Computed values

Within LAK on r2SCAN geometries, an In atom (with a share of the trapped electrons; neighbours O at 2.15, 2.21, 2.28 and 2.63 Å; nearest metal In at 2.77 Å; 3.51 Å from the defect) at interstitial H (charge -1; as a hydroxyl; nearest metals Ga at 2.4 Å, Ga at 2.4 Å, Ga at 2.5 Å, Ga at 2.7 Å and In at 2.9 Å) in non-crystalline In-Ga oxide of metal composition In:Ga = 1:2 (remark: such values missed their lab check, which had only other elements; a learned potential made the glass; metals trap two of the electrons, and in HSE06 such forms are almost never as stable as charge +1; includes a lasting rearrangement of the glass) is found to have a ¹¹⁵In quadrupolar coupling constant C_Q of -432 MHz and an asymmetry parameter η of the electric field gradient tensor of 0.33.

An In atom (bonded to 5 O; 3.58 Å from the defect) at interstitial H (charge -1; as a hydroxyl; nearest metals Ga at 2.3 Å, Ga at 2.4 Å, In at 2.6 Å, In at 2.8 Å and Ga at 3.0 Å) in non-crystalline In-Ga oxide of metal composition In:Ga = 2:1 was studied in DFT-r2SCAN (remark: such values missed their lab check, which had only other elements; a learned potential made the glass; it may ionize in a larger cell; metals trap two of the electrons, and in HSE06 such forms are almost never as stable as charge +1; includes a lasting rearrangement of the glass), where its ¹¹⁵In quadrupolar coupling constant C_Q equals 290 MHz and its asymmetry parameter η of the electric field gradient tensor equals 0.54.

An In atom (bonded to 6 O at 2.04 to 2.58 Å) in a-In–Ga–Zn–O with cation ratio In:Ga:Zn = 1:4:1 (defect-free, quenched sample 7) was studied in LAK on r2SCAN geometries (remark: such values missed their lab check, which had only other elements; a learned potential made the glass), where its ¹¹⁵In quadrupolar coupling constant C_Q equals -215 MHz.

Within DFT-r2SCAN, an In atom (with a share of the trapped electrons; neighbours O at 2.08, 2.15, 2.19 and 2.35 Å; nearest metal In at 2.93 Å; 2.26 Å from the defect) at interstitial H (charge -1; as a hydroxyl; nearest metals Zn at 2.2 Å, In at 2.3 Å, In at 2.4 Å, In at 2.6 Å and Zn at 2.7 Å) in non-crystalline In-Zn oxide of metal composition In:Zn = 2:1 (remark: such values missed their lab check, which had only other elements; a learned potential made the glass; it may ionize in a larger cell; metals trap two of the electrons, and in HSE06 such forms are almost never as stable as charge +1; includes a lasting rearrangement of the glass) is found to have a ¹¹⁵In quadrupolar coupling constant C_Q of -285 MHz and an asymmetry parameter η of the electric field gradient tensor of 0.73.

Within r2SCAN with semicore states, an In atom (bonded to 5 O at 2.00 to 2.33 Å) in In2O3 in the amorphous state (defect-free, quenched sample 5) (remark: such values missed their lab check, which had only other elements; a learned potential made the glass) is found to have a ¹¹⁵In quadrupolar coupling constant C_Q of -256 MHz.

An In atom (bonded to 6 O at 2.11 to 2.24 Å) in a-In–Ga–Zn–O with cation ratio In:Ga:Zn = 3:2:1 (defect-free, quenched sample 8) was studied in LAK on r2SCAN geometries (remark: such values missed their lab check, which had only other elements; a learned potential made the glass), where its ¹¹⁵In quadrupolar coupling constant C_Q equals -96 MHz.

An In atom (bonded to 5 O at 2.10 to 2.34 Å) in a-In–Ga–Zn–O with cation ratio In:Ga:Zn = 4:1:1 (defect-free, quenched sample 5) was studied in r2SCAN with semicore states (remark: such values missed their lab check, which had only other elements; a learned potential made the glass), where its ¹¹⁵In quadrupolar coupling constant C_Q equals 208 MHz.

An In atom (bonded to 5 O; 3.44 Å from the defect) at an O vacancy holding one H (charge -1; as H on metal; the missing O was bonded to 3 In; nearest metals In at 1.8 Å, In at 2.1 Å, In at 2.4 Å, In at 3.4 Å and In at 3.6 Å) in non-crystalline In-Zn oxide of metal composition In:Zn = 5:1 was studied in DFT-r2SCAN (remark: such values missed their lab check, which had only other elements; a learned potential made the glass; it may ionize in a larger cell; metals trap two of the electrons, and in HSE06 such forms are almost never as stable as charge +1), where its ¹¹⁵In quadrupolar coupling constant C_Q equals -390 MHz and its asymmetry parameter η of the electric field gradient tensor equals 0.39.